Calculated properties

| formula | case | theory | remark | result |
|---|---|---|---|---|
| N substituting for O, with F added, near the a-SiO2/a-InGaZnO4 interface | in the amorphous InGaZnO4, 6.5 Å away from interface 1 | HSE06 | one site in one model; includes a wider rearrangement of the stack; a lower state of another sort isn't counted; an unsure charge correction; not checked against measurements | fluorine binding energy (positive when bound, relative to the free atom) for a charge-conserving reaction at q = +5 0.20 eV; energy required to remove the F atom to a free atom, with the Fermi level at midgap of amorphous InGaZnO4 2.81 eV |
| gas-phase dissociative electron attachment e⁻ + Mg(NHMe)(NEtMe) → Mg(NEtMe)⁻ + NHMe | - | CCSD(T)//ωB97X-D3(BJ) | not checked against measurements | 0 K thermochemical limit for the reaction 2.09 eV |
| ClF3 adsorbed on hydroxylated bixbyite Y2O3(111), with 3.1 bridging OH per nm² | coverage 0.52 per nm², intact | r2SCAN+rVV10 | at best metastable, as a reacted form is lower in r2SCAN+rVV10 | shortest F_ads–Y_surf bond distance 2.34 Å; shortest Cl_ads–O_surf bond distance 1.83 Å; largest Δr(Cl–F) upon adsorption 0.239 Å |
| N dangling bond (backed by three Ga) near the interface of SiO2 on the polar faces of Al0.25Ga0.75N | 0.9 Å into the Al0.25Ga0.75N from interface 2, the N face, (000-1), of Al0.25Ga0.75N against SiO2, total charge 0, reaction: N-H + H′2 → N-H′ + HH′ | HISS + transition-state theory with a kT/h prefactor | one path at one site in one model; not checked against measurements | base-10 logarithm of the zero-point-corrected forward rate in s⁻¹ at 125 °C -20.8; base-10 logarithm of the zero-point-corrected forward rate in s⁻¹ at 400 °C -6.8; base-10 logarithm of the reverse rate constant (s⁻¹) including zero-point energy at 125 °C -20.8; base-10 logarithm of the reverse rate constant (s⁻¹) including zero-point energy at 400 °C -6.8 |